tetradymite-type Bi2Te2Se | AMSET without the carriers' screening of phonons (r²SCAN's bands fitted to HSE06's, with spin-orbit coupling) | AMSET thermopower at n = 10¹⁹ cm⁻³ and T = 600 K -199 μV K⁻¹ | polar optical phonon scattering rate of electrons in the pure crystal at 600 K 73.5 per ps
ZnInAsTe [R3m, no. 160] | AMSET without the carriers' screening of phonons (r²SCAN's bands fitted to HSE06's, with spin-orbit coupling) | AMSET thermopower at n = 10¹⁹ cm⁻³ and T = 600 K -100 μV K⁻¹ | polar optical phonon scattering rate of electrons in the pure crystal at 600 K 24.1 per ps | fraction of electron scattering due to polar phonons in the pure crystal at 600 K 94 %
Hf2ZrN4 [C2/m], temperature: 600, bands: hse06, carriers: electrons, doping: 19 | AMSET without the carriers' screening of phonons (r²SCAN's bands fitted to HSE06's, with spin-orbit coupling) | AMSET thermopower at n = 10¹⁹ cm⁻³ and T = 600 K -343 μV K⁻¹ | (S²σ)_max (n-type, T = 600 K, AMSET) 6.6 μW/(cm K²) | peak n-type thermoelectric power factor S²σ at 600 K along the most favorable axis, from AMSET 13.6 μW/(cm K²) | n-type power factor anisotropy at 600 K (AMSET, best-axis peak over worst-axis value at the same doping) 7.6 | maximum n-type thermoelectric figure of merit at 600 K for an assumed κL 0.33
Ge3AsP2 [C2/m, no. 12] | AMSET without the carriers' screening of phonons (r²SCAN's bands fitted to HSE06's, with spin-orbit coupling) | AMSET thermopower at n = 10¹⁹ cm⁻³ and T = 600 K -403 μV K⁻¹ | polar optical phonon scattering rate of electrons in the pure crystal at 600 K 19.5 per ps | fraction of electron scattering due to polar phonons in the pure crystal at 600 K 64 % | σ (AMSET, ne = 10¹⁹ cm⁻³, T = 600 K) 118 S/cm
Li2Tl2GeTe4 [Ibam], temperature: 600, bands: hse06, carriers: electrons, doping: 19 | AMSET without the carriers' screening of phonons (r²SCAN's bands fitted to HSE06's, with spin-orbit coupling) | AMSET thermopower at n = 10¹⁹ cm⁻³ and T = 600 K -287 μV K⁻¹ | (S²σ)_max (n-type, T = 600 K, AMSET) 3.1 μW/(cm K²) | peak n-type thermoelectric power factor S²σ at 600 K along the most favorable axis, from AMSET 5.2 μW/(cm K²) | n-type power factor anisotropy at 600 K (AMSET, best-axis peak over worst-axis value at the same doping) 2.6 | maximum n-type thermoelectric figure of merit at 600 K for an assumed κL 0.15
chalcopyrite silver gallium telluride | AMSET without the carriers' screening of phonons (r²SCAN's bands fitted to HSE06's, with spin-orbit coupling) | AMSET thermopower at n = 10¹⁹ cm⁻³ and T = 600 K -126 μV K⁻¹ | polar optical phonon scattering rate of electrons in the pure crystal at 600 K 24.6 per ps | fraction of electron scattering due to polar phonons in the pure crystal at 600 K 90 %
Ag2ZnSnTe4 [I-4, no. 82] | AMSET without the carriers' screening of phonons (r²SCAN's bands fitted to HSE06's, with spin-orbit coupling) | AMSET thermopower at n = 10¹⁹ cm⁻³ and T = 600 K -178 μV K⁻¹ | polar optical phonon scattering rate of electrons in the pure crystal at 600 K 25.4 per ps | fraction of electron scattering due to polar phonons in the pure crystal at 600 K 89 %
Li2Sn2Se3 [R-3m, no. 166], temperature: 600, bands: hse06, carriers: electrons, doping: 19 | AMSET without the carriers' screening of phonons (r²SCAN's bands fitted to HSE06's, with spin-orbit coupling) | AMSET thermopower at n = 10¹⁹ cm⁻³ and T = 600 K -214 μV K⁻¹ | (S²σ)_max (n-type, T = 600 K, AMSET) 7.7 μW/(cm K²) | peak n-type thermoelectric power factor S²σ at 600 K along the most favorable axis, from AMSET 6.3 μW/(cm K²) | n-type power factor anisotropy at 600 K (AMSET, best-axis peak over worst-axis value at the same doping) 3.9 | maximum n-type thermoelectric figure of merit at 600 K for an assumed κL 0.21
AgAlTe2 (silver aluminum telluride) [I-42d, no. 122] | AMSET without the carriers' screening of phonons (r²SCAN's bands fitted to HSE06's, with spin-orbit coupling) | AMSET thermopower at n = 10¹⁹ cm⁻³ and T = 600 K -170 μV K⁻¹ | polar optical phonon scattering rate of electrons in the pure crystal at 600 K 34.4 per ps | fraction of electron scattering due to polar phonons in the pure crystal at 600 K 91 % | σ (AMSET, ne = 10¹⁹ cm⁻³, T = 600 K) 237 S/cm
Al2SnTe [I-42d, no. 122] | AMSET without the carriers' screening of phonons (r²SCAN's bands fitted to HSE06's, with spin-orbit coupling) | AMSET thermopower at n = 10¹⁹ cm⁻³ and T = 600 K -442 μV K⁻¹ | polar optical phonon scattering rate of electrons in the pure crystal at 600 K 30.0 per ps | fraction of electron scattering due to polar phonons in the pure crystal at 600 K 73 % | σ (AMSET, ne = 10¹⁹ cm⁻³, T = 600 K) 127 S/cm
CdAlSbTe [R3m, no. 160] | AMSET without the carriers' screening of phonons (r²SCAN's bands fitted to HSE06's, with spin-orbit coupling) | AMSET thermopower at n = 10¹⁹ cm⁻³ and T = 600 K -322 μV K⁻¹ | polar optical phonon scattering rate of electrons in the pure crystal at 600 K 41.0 per ps
CdInSbTe [R3m, no. 160] | AMSET without the carriers' screening of phonons (r²SCAN's bands fitted to HSE06's, with spin-orbit coupling) | AMSET thermopower at n = 10¹⁹ cm⁻³ and T = 600 K -90 μV K⁻¹ | polar optical phonon scattering rate of electrons in the pure crystal at 600 K 20.8 per ps | fraction of electron scattering due to polar phonons in the pure crystal at 600 K 92 % | σ (AMSET, ne = 10¹⁹ cm⁻³, T = 600 K) 774 S/cm
RbCuHfSe3 [Cmcm], temperature: 600, bands: hse06, carriers: electrons, doping: 19 | AMSET without the carriers' screening of phonons (r²SCAN's bands fitted to HSE06's, with spin-orbit coupling) | AMSET thermopower at n = 10¹⁹ cm⁻³ and T = 600 K -457 μV K⁻¹ | (S²σ)_max (n-type, T = 600 K, AMSET) 8.1 μW/(cm K²) | peak n-type thermoelectric power factor S²σ at 600 K along the most favorable axis, from AMSET 24.1 μW/(cm K²) | n-type power factor anisotropy at 600 K (AMSET, best-axis peak over worst-axis value at the same doping) 657.7 | maximum n-type thermoelectric figure of merit at 600 K for an assumed κL 0.35
Ag2MgGeS4 [Pc], temperature: 600, bands: hse06, carriers: electrons, doping: 19 | AMSET without the carriers' screening of phonons (r²SCAN's bands fitted to HSE06's, with spin-orbit coupling) | AMSET thermopower at n = 10¹⁹ cm⁻³ and T = 600 K -213 μV K⁻¹ | (S²σ)_max (n-type, T = 600 K, AMSET) 3.9 μW/(cm K²) | peak n-type thermoelectric power factor S²σ at 600 K along the most favorable axis, from AMSET 4.2 μW/(cm K²) | n-type power factor anisotropy at 600 K (AMSET, best-axis peak over worst-axis value at the same doping) 1.2 | maximum n-type thermoelectric figure of merit at 600 K for an assumed κL 0.20
BaSe2S [P2_1, no. 4], temperature: 600, bands: hse06, carriers: electrons, doping: 19 | AMSET without the carriers' screening of phonons (r²SCAN's bands fitted to HSE06's, with spin-orbit coupling) | AMSET thermopower at n = 10¹⁹ cm⁻³ and T = 600 K -397 μV K⁻¹ | (S²σ)_max (n-type, T = 600 K, AMSET) 5.6 μW/(cm K²) | peak n-type thermoelectric power factor S²σ at 600 K along the most favorable axis, from AMSET 8.6 μW/(cm K²) | n-type power factor anisotropy at 600 K (AMSET, best-axis peak over worst-axis value at the same doping) 1.8 | maximum n-type thermoelectric figure of merit at 600 K for an assumed κL 0.24
BiGeTe3 [R-3, no. 148], temperature: 600, bands: hse06, carriers: electrons, doping: 19 | AMSET without the carriers' screening of phonons (r²SCAN's bands fitted to HSE06's, with spin-orbit coupling) | AMSET thermopower at n = 10¹⁹ cm⁻³ and T = 600 K -133 μV K⁻¹ | (S²σ)_max (n-type, T = 600 K, AMSET) 4.6 μW/(cm K²) | peak n-type thermoelectric power factor S²σ at 600 K along the most favorable axis, from AMSET 6.7 μW/(cm K²) | n-type power factor anisotropy at 600 K (AMSET, best-axis peak over worst-axis value at the same doping) 13.2 | maximum n-type thermoelectric figure of merit at 600 K for an assumed κL 0.22
stannite Cu2ZnSiTe4 [I-42m, no. 121] | AMSET without the carriers' screening of phonons (r²SCAN's bands fitted to HSE06's, with spin-orbit coupling) | AMSET thermopower at n = 10¹⁹ cm⁻³ and T = 600 K -283 μV K⁻¹ | polar optical phonon scattering rate of electrons in the pure crystal at 600 K 26.4 per ps
Cu2Ga2Te3Se [C2, no. 5] | AMSET without the carriers' screening of phonons (r²SCAN's bands fitted to HSE06's, with spin-orbit coupling) | AMSET thermopower at n = 10¹⁹ cm⁻³ and T = 600 K -208 μV K⁻¹ | polar optical phonon scattering rate of electrons in the pure crystal at 600 K 20.4 per ps | fraction of electron scattering due to polar phonons in the pure crystal at 600 K 86 % | σ (AMSET, ne = 10¹⁹ cm⁻³, T = 600 K) 358 S/cm
PtSnTe [P2_13, no. 198] | AMSET without the carriers' screening of phonons (r²SCAN's bands fitted to HSE06's, with spin-orbit coupling) | AMSET thermopower at n = 10¹⁹ cm⁻³ and T = 600 K -85 μV K⁻¹ | polar optical phonon scattering rate of electrons in the pure crystal at 600 K 26.4 per ps | fraction of electron scattering due to polar phonons in the pure crystal at 600 K 92 % | σ (AMSET, ne = 10¹⁹ cm⁻³, T = 600 K) 228 S/cm
Ga4GeSb2Te [I-42m] | AMSET without the carriers' screening of phonons (r²SCAN's bands fitted to HSE06's, with spin-orbit coupling) | AMSET thermopower at n = 10¹⁹ cm⁻³ and T = 600 K -222 μV K⁻¹ | polar optical phonon scattering rate of electrons in the pure crystal at 600 K 12.5 per ps | fraction of electron scattering due to polar phonons in the pure crystal at 600 K 78 % | σ (AMSET, ne = 10¹⁹ cm⁻³, T = 600 K) 722 S/cm
Sr3In2P4 [Pnnm], temperature: 600, bands: hse06, carriers: electrons, doping: 19 | AMSET without the carriers' screening of phonons (r²SCAN's bands fitted to HSE06's, with spin-orbit coupling) | AMSET thermopower at n = 10¹⁹ cm⁻³ and T = 600 K -231 μV K⁻¹ | (S²σ)_max (n-type, T = 600 K, AMSET) 9.3 μW/(cm K²) | peak n-type thermoelectric power factor S²σ at 600 K along the most favorable axis, from AMSET 27.9 μW/(cm K²) | n-type power factor anisotropy at 600 K (AMSET, best-axis peak over worst-axis value at the same doping) 71.0 | maximum n-type thermoelectric figure of merit at 600 K for an assumed κL 0.29
Cu2SiTe3 [Cc, no. 9] | AMSET without the carriers' screening of phonons (r²SCAN's bands fitted to HSE06's, with spin-orbit coupling) | AMSET thermopower at n = 10¹⁹ cm⁻³ and T = 600 K -323 μV K⁻¹ | polar optical phonon scattering rate of electrons in the pure crystal at 600 K 16.8 per ps | fraction of electron scattering due to polar phonons in the pure crystal at 600 K 58 % | σ (AMSET, ne = 10¹⁹ cm⁻³, T = 600 K) 114 S/cm
Cu2ZnSiTe2Se2 [Fmm2, no. 42] | AMSET without the carriers' screening of phonons (r²SCAN's bands fitted to HSE06's, with spin-orbit coupling) | AMSET thermopower at n = 10¹⁹ cm⁻³ and T = 600 K -240 μV K⁻¹ | polar optical phonon scattering rate of electrons in the pure crystal at 600 K 40.3 per ps
chalcopyrite copper gallium telluride [I-42d, no. 122] | AMSET without the carriers' screening of phonons (r²SCAN's bands fitted to HSE06's, with spin-orbit coupling) | AMSET thermopower at n = 10¹⁹ cm⁻³ and T = 600 K -287 μV K⁻¹ | polar optical phonon scattering rate of electrons in the pure crystal at 600 K 24.1 per ps | fraction of electron scattering due to polar phonons in the pure crystal at 600 K 73 %
Mg4ZnSe5 [I-4], temperature: 600, bands: hse06, carriers: electrons, doping: 19 | AMSET without the carriers' screening of phonons (r²SCAN's bands fitted to HSE06's, with spin-orbit coupling) | AMSET thermopower at n = 10¹⁹ cm⁻³ and T = 600 K -190 μV K⁻¹ | (S²σ)_max (n-type, T = 600 K, AMSET) 3.2 μW/(cm K²) | peak n-type thermoelectric power factor S²σ at 600 K along the most favorable axis, from AMSET 3.2 μW/(cm K²) | n-type power factor anisotropy at 600 K (AMSET, best-axis peak over worst-axis value at the same doping) 1.0 | maximum n-type thermoelectric figure of merit at 600 K for an assumed κL 0.17
Ag2InGaTe4 [I-4, no. 82] | AMSET without the carriers' screening of phonons (r²SCAN's bands fitted to HSE06's, with spin-orbit coupling) | AMSET thermopower at n = 10¹⁹ cm⁻³ and T = 600 K -121 μV K⁻¹ | polar optical phonon scattering rate of electrons in the pure crystal at 600 K 31.6 per ps | fraction of electron scattering due to polar phonons in the pure crystal at 600 K 93 %
chalcopyrite silver indium telluride | AMSET without the carriers' screening of phonons (r²SCAN's bands fitted to HSE06's, with spin-orbit coupling) | AMSET thermopower at n = 10¹⁹ cm⁻³ and T = 600 K -116 μV K⁻¹ | polar optical phonon scattering rate of electrons in the pure crystal at 600 K 30.7 per ps | fraction of electron scattering due to polar phonons in the pure crystal at 600 K 93 % | σ (AMSET, ne = 10¹⁹ cm⁻³, T = 600 K) 449 S/cm
Ag2ZnSiTe4 [I-4, no. 82] | AMSET without the carriers' screening of phonons (r²SCAN's bands fitted to HSE06's, with spin-orbit coupling) | AMSET thermopower at n = 10¹⁹ cm⁻³ and T = 600 K -206 μV K⁻¹ | polar optical phonon scattering rate of electrons in the pure crystal at 600 K 37.7 per ps
CuIn5Se4S4 [C2], temperature: 600, bands: hse06, carriers: electrons, doping: 19 | AMSET without the carriers' screening of phonons (r²SCAN's bands fitted to HSE06's, with spin-orbit coupling) | AMSET thermopower at n = 10¹⁹ cm⁻³ and T = 600 K -185 μV K⁻¹ | (S²σ)_max (n-type, T = 600 K, AMSET) 4.2 μW/(cm K²) | peak n-type thermoelectric power factor S²σ at 600 K along the most favorable axis, from AMSET 4.4 μW/(cm K²) | n-type power factor anisotropy at 600 K (AMSET, best-axis peak over worst-axis value at the same doping) 1.1 | maximum n-type thermoelectric figure of merit at 600 K for an assumed κL 0.21
Mg2ZnS3 [Cmc2_1, no. 36], temperature: 600, bands: hse06, carriers: electrons, doping: 19 | AMSET without the carriers' screening of phonons (r²SCAN's bands fitted to HSE06's, with spin-orbit coupling) | AMSET thermopower at n = 10¹⁹ cm⁻³ and T = 600 K -210 μV K⁻¹ | (S²σ)_max (n-type, T = 600 K, AMSET) 2.9 μW/(cm K²) | peak n-type thermoelectric power factor S²σ at 600 K along the most favorable axis, from AMSET 3.1 μW/(cm K²) | n-type power factor anisotropy at 600 K (AMSET, best-axis peak over worst-axis value at the same doping) 1.1 | maximum n-type thermoelectric figure of merit at 600 K for an assumed κL 0.15
Ge3P4 [I-42m, no. 121], temperature: 600, bands: hse06, carriers: electrons, doping: 19 | AMSET without the carriers' screening of phonons (r²SCAN's bands fitted to HSE06's, with spin-orbit coupling) | AMSET thermopower at n = 10¹⁹ cm⁻³ and T = 600 K -266 μV K⁻¹ | (S²σ)_max (n-type, T = 600 K, AMSET) 24.3 μW/(cm K²) | peak n-type thermoelectric power factor S²σ at 600 K along the most favorable axis, from AMSET 35.7 μW/(cm K²) | n-type power factor anisotropy at 600 K (AMSET, best-axis peak over worst-axis value at the same doping) 1.9 | maximum n-type thermoelectric figure of merit at 600 K for an assumed κL 0.88
Mg4CdSe5 [I-4, no. 82], temperature: 600, bands: hse06, carriers: electrons, doping: 19 | AMSET without the carriers' screening of phonons (r²SCAN's bands fitted to HSE06's, with spin-orbit coupling) | AMSET thermopower at n = 10¹⁹ cm⁻³ and T = 600 K -194 μV K⁻¹ | (S²σ)_max (n-type, T = 600 K, AMSET) 3.1 μW/(cm K²) | peak n-type thermoelectric power factor S²σ at 600 K along the most favorable axis, from AMSET 3.1 μW/(cm K²) | n-type power factor anisotropy at 600 K (AMSET, best-axis peak over worst-axis value at the same doping) 1.0 | maximum n-type thermoelectric figure of merit at 600 K for an assumed κL 0.16